DFT results

1. FeCo2 (P-3m1), (0001) surface, 18.2 Å film: DFT (PBEsol) density of states within about 0.2 eV of the Fermi level 1.237 states/eV per atom, spin polarisation near the Fermi level -55.71 %, largest spin moment on one atom 2.359 μB
2. TaGeSi (0001) (P3$_2$12), 8.9 Å thick layer: DFT (PBEsol) density of states within about 0.2 eV of the Fermi level 0.705 states/eV per atom
3. Au (Fm-3m), (110) surface, 13.3 Å film: revPBE density of states within about 0.2 eV of the Fermi level 0.240 states/eV per atom
4. ordered BaSi$_{1.5}$Ge$_{0.5}$ (Imm2): DFT (PBE) density of states within about 0.2 eV of the Fermi level 0.303 states/eV per atom
5. HfMoN$_2$ (11$\bar{2}$0) (P$\bar{6}$m2), 7.2 Å thick layer: DFT (PBEsol) (remark: doubtful) density of states within about 0.2 eV of the Fermi level 0.316 states/eV per atom
6. Ta$_3$CN$_2$ (010) (Amm2), 4.6 Å thick layer: DFT (PBEsol) density of states within about 0.2 eV of the Fermi level 1.045 states/eV per atom
7. K (Im-3m), (111) surface, 12.1 Å film: DFT (PBEsol) density of states within about 0.2 eV of the Fermi level 0.771 states/eV per atom
8. AgTiGe (P-62m), (10-10) surface, 17.5 Å film: DFT (PBE) density of states within about 0.2 eV of the Fermi level 0.863 states/eV per atom, spin polarisation near the Fermi level -3.54 %, largest spin moment on one atom 0.589 μB